Computed values

- CH2CHCH2* dissociation to CH2CHCH* + H* at the (110) surface of molybdenum: harmonic transition-state theory on r2SCAN+rVV10//rev-vdW-DF2 (remark: the same calculation in rev-vdW-DF2 missed its lab check on barriers) log10 of the forward rate constant in s⁻¹ (200 °C) 8.7, log10 of the forward rate constant in s⁻¹ (300 °C) 9.6, log10 of the forward rate constant in s⁻¹ (400 °C) 10.3, log10 of the backward rate constant in s⁻¹ (300 °C, per site at unit coverages) 5.2
- reaction RuF5* + B* → RuF4* + BF* on the Ru(0001) surface: harmonic transition-state theory on rev-vdW-DF2 (remark: this method missed its lab check on barriers; further bonds break past the saddle) log10 of the forward rate constant in s⁻¹ (200 °C, per site at unit coverages) 5.7, log10 of the forward rate constant in s⁻¹ (300 °C, per site at unit coverages) 6.9, log10 of the forward rate constant in s⁻¹ (400 °C, per site at unit coverages) 7.8, log10 of the backward rate constant in s⁻¹ (300 °C, per site at unit coverages) -8.8
- the reaction Ti(CH3)2* + H* → Ti(CH3)* + CH4* on N/Ti-terminated TiN(100): harmonic transition-state theory on r2SCAN+rVV10//rev-vdW-DF2 (remark: the same calculation in rev-vdW-DF2 missed its lab check on barriers; a lower minimum lies just before the saddle; only an estimate, as no saddle converged) log10 of the forward rate constant in s⁻¹ (200 °C, per site at unit coverages) 6.8, log10 of the forward rate constant in s⁻¹ (300 °C, per site at unit coverages) 8.4, log10 of the forward rate constant in s⁻¹ (400 °C, per site at unit coverages) 9.5
- reaction CHCHCHCO* + O* → CCHCHCO* + OH* on the Rh(111) surface: harmonic transition-state theory on RPBE//rev-vdW-DF2 log10 of the forward rate constant in s⁻¹ (200 °C, per site at unit coverages) 0.4, log10 of the forward rate constant in s⁻¹ (300 °C, per site at unit coverages) 2.7, log10 of the forward rate constant in s⁻¹ (400 °C, per site at unit coverages) 4.3, log10 of the backward rate constant in s⁻¹ (300 °C, per site at unit coverages) 2.6
- scission of surface-bound CHCHC(O)CHCCHC into surface-bound CCHCCHCO and C2H2 on Ni(111): harmonic transition-state theory on r2SCAN+rVV10//rev-vdW-DF2 (remark: the same calculation in rev-vdW-DF2 missed its lab check on barriers) log10 of the forward rate constant in s⁻¹ (200 °C) 6.5, log10 of the forward rate constant in s⁻¹ (300 °C) 7.7, log10 of the forward rate constant in s⁻¹ (400 °C) 8.5, log10 of the backward rate constant in s⁻¹ (300 °C, per site at unit coverages) 3.9
- surface reaction SiCl2I(a) → SiClI(a) + Cl(a) on the Si termination of TiSi(210) (unit cell axes b < c < a): harmonic transition-state theory on r2SCAN+rVV10//rev-vdW-DF2 (remark: the same calculation in rev-vdW-DF2 missed its lab check on barriers) log10 of the forward rate constant in s⁻¹ (200 °C) 10.8, log10 of the forward rate constant in s⁻¹ (300 °C) 11.2, log10 of the forward rate constant in s⁻¹ (400 °C) 11.4, log10 of the backward rate constant in s⁻¹ (300 °C, per site at unit coverages) 9.9
- scission of surface-bound CCHCH(C)O into surface-bound CCHO and CHC on Ir(211): harmonic transition-state theory on rev-vdW-DF2 (remark: this method missed its lab check on barriers) log10 of the forward rate constant in s⁻¹ (200 °C) 7.7, log10 of the forward rate constant in s⁻¹ (300 °C) 8.8, log10 of the forward rate constant in s⁻¹ (400 °C) 9.6, log10 of the backward rate constant in s⁻¹ (300 °C, per site at unit coverages) -1.5
- the reaction SiI3* → SiI2* + I* on Si-terminated NiSi2(111): harmonic transition-state theory on RPBE//rev-vdW-DF2 (remark: an earlier saddle may be higher; no saddle was found on the path; a reactant or product has no intact minimum) log10 of the forward rate constant in s⁻¹ (200 °C) 10.5, log10 of the forward rate constant in s⁻¹ (300 °C) 11.1, log10 of the forward rate constant in s⁻¹ (400 °C) 11.6
- the reaction SiCl2OC(CH3)(CHC(CH3)(O))* → acac* + SiCl2* on Ni/Si-terminated NiSi(010) (axes b < a < c), acac: acetylacetonate: harmonic transition-state theory on r2SCAN+rVV10//rev-vdW-DF2 (remark: the same calculation in rev-vdW-DF2 missed its lab check on barriers; the barrier may be too low, as DFT didn't follow the whole path) log10 of the forward rate constant in s⁻¹ (200 °C) 8.8, log10 of the forward rate constant in s⁻¹ (300 °C) 9.5, log10 of the forward rate constant in s⁻¹ (400 °C) 9.9, log10 of the backward rate constant in s⁻¹ (300 °C, per site at unit coverages) 1.2
- surface reaction HCHO* → CH2* + O* on the Si-terminated IrSi(011) surface (axes b < a < c): harmonic transition-state theory on rev-vdW-DF2 (remark: this method missed its lab check on barriers) log10 of the forward rate constant in s⁻¹ (200 °C) 1.1, log10 of the forward rate constant in s⁻¹ (300 °C) 3.2, log10 of the forward rate constant in s⁻¹ (400 °C) 4.8, log10 of the backward rate constant in s⁻¹ (300 °C, per site at unit coverages) 6.3, log10 of the reaction probability per collision from the gas (300 °C) 0.0
- reaction Ti(cyclo[CCHCHCHCHCH])* → Ti* + cyclo[CCHCHCHCHCH]* on Al-terminated γ-TiAl(110): harmonic transition-state theory on rev-vdW-DF2 (remark: this method missed its lab check on barriers; no saddle was found on the path) log10 of the forward rate constant in s⁻¹ (200 °C) -4.7, log10 of the forward rate constant in s⁻¹ (300 °C) -1.3, log10 of the forward rate constant in s⁻¹ (400 °C) 1.1
- surface reaction TaBr5_ads + H_ads → TaBr4_ads + HBr_ads on Al-terminated Al3Ta(110): harmonic transition-state theory on optB88-vdW//rev-vdW-DF2 (remark: the same calculation in rev-vdW-DF2 missed its lab check on barriers; close to its periodic image, so may depend on the cell's size; probably too high; only an estimate, as no saddle converged) log10 of the forward rate constant in s⁻¹ (200 °C, per site at unit coverages) 10.0, log10 of the forward rate constant in s⁻¹ (300 °C, per site at unit coverages) 10.9, log10 of the forward rate constant in s⁻¹ (400 °C, per site at unit coverages) 11.5, log10 of the backward rate constant in s⁻¹ (300 °C, per site at unit coverages) 11.8